SnPbSTe (space group R3m), (11-20) surface, 8.8 Å film
functional: r2SCAN
valence band maximum below the vacuum level: 4.62 eV

MgSiAs2 (space group P3m1), (11-20) surface, 4.0 Å film
functional: PBEsol
valence band maximum below the vacuum level: 5.49 eV